## AlN, Mg_{Al}-Ge_{Al}, charge -1, spin 1/2, about C1 symmetry, nucleus: Al with 4 N at 1.86 to 1.91 Å, 3.15 Å from the atom with the most spin
DD-PBE0 on HSE06 geometries results
remark: this charge is never the stable one
quadrupole coupling eQVzz/h of ²⁷Al: 2.39 MHz
net spin on the atom (in its Voronoi cell): 0.009 electrons

## sapphire (Al2O3), Zr_{Al}-La_{Al}, charge -1, spin 1, about C1 symmetry, nucleus: Al with 6 O at 1.83 to 2.03 Å, 3.53 Å from the atom with the most spin
PBEsol on HSE06 geometries results
quadrupole coupling eQVzz/h of ²⁷Al: -7.66 MHz
net spin on the atom (in its Voronoi cell): 0.006 electrons